Formula	Space group	System	Theory	Theoretical lowest direct band-gap energy E_dir [eV]
CdBiS2Cl	Pnma	-2% biaxial strain parallel to (100)	DFT-PBEsol	2.019
strontium zirconium titanium oxide (Sr3ZrTi2O9)	P4/mmm	-	PBE0	4.313
scandium thallium sulfide (ScTlS2)	P6_3/mmc	+2.4% biaxial strain parallel to (10-10)	TPSS	1.880
barium lead titanium oxide (BaPbTi2O6)	Pmm2	(100) biaxial strain, ε_∥ = +3%, ε_⊥ = 0	DFT-PBE	2.686